Computed values

HfZr2TaSe8 in P2/m, +2.4% uniaxial strain along [100], other dimensions held / rev-vdW-DF2 / density of states within about 0.4 eV of the Fermi level: 0.328 states/eV per atom / energy relative to the unstrained cell: 4.867 meV/atom / uniaxial stress, positive in tension: 2.699 GPa
WMo2S4Te2 in P3m1 / r2SCAN+D3(BJ) / formation energy: -0.7 eV per atom
MgHgSe2 in P-6m2 / DFT-PBEsol / bulk modulus: 53 GPa
LaY2In3Se6 in #15 / DFT-PBEsol / formation energy: -1.3 eV per atom